When the (101) surface of rutile GeO$_{2}$ (7.3 Å film) is calculated with PBEsol, the surface energy γ is 1.7 J/m^2.